r²SCAN+rVV10 predicts that the (01-15) surface of InSn3Sb (R3m) has a surface energy of 0.72 J/m².
r²SCAN+rVV10 predicts that trigonal chromium selenide bromide (P-3m1, no. 164) has a density of 5.08 g/cm³, an energy above competing phases of -8 meV/atom and a cohesive energy of 3.59 eV/atom.